First-principles data

Formula  Symmetry  System  Theory  Remark  Substitution energy E_sub [eV]
IrPtSn4  P4/mmm  copper replacing iridium, 1/4 substitution  HSE06 hybrid DFT  -  1.75
Mo3Pt2Cu3  P-4m2  gallium replacing platinum (next to 8 Cu and 4 Mo), 1/8 substitution  HSE06 hybrid DFT  -  0.72
WPt6Au  P4/mmm  Pd substituting for Au, 1 in 4  HSE06 hybrid DFT  -  -0.25
TaFeSi  Pnma  W substituting for Ta, 1 in 8  mBEEF  doubtful: it includes the strain energy of another functional's geometry  0.80